DFT results

When the (001) face of cobalt nickel selenide CoNi2Se4 (C2/m) (10.6 Å thick film) is calculated with HSE06 hybrid DFT, the calculated band-gap energy is 0.0 eV.